Simulation summary

We ran r2SCAN meta-GGA on an O atom (bonded to 2 In, 1 Ga and 1 Zn; 3.08 Å from the defect) at an O vacancy holding two H (charge 0; as two H on metals; the missing O was bonded to 1 In, 1 Ga and 2 Zn; nearest metals Ga at 1.9 Å, Zn at 2.2 Å, In at 2.4 Å, Zn at 2.5 Å and Ga at 3.5 Å) in amorphous InGaZnO4 quenched at 3 K/ps (remark: not checked against measurements; a learned potential made the glass; with the core hole its sign may differ) and found that its initial-state O 1s binding-energy shift (relative to its element's mean in the defect-free film) is -0.03 eV and its initial-state O 1s binding-energy shift (relative to the same atom without the defect) is -0.34 eV.